Calculated properties

Formula & Space group & System & Method & Remark & Nb 3d core-level binding energy shift relative to substitutional Nb on the Zr site in charge state +1 [eV] \\
\hline
monoclinic ZrO₂ & P2₁/c & Nb on the Zr site next to N on the O site (Nb_Zr–N_O), charge 0, on the O site with 4 Zr at 2.15 to 2.27 Å, atom: Nb with 1 N at 1.95 Å and 6 O at 1.97 to 2.26 Å, part of the defect & PBEsol ΔSCF on r2SCAN geometries & such values missed their lab check, which had only other elements & -0.85 \\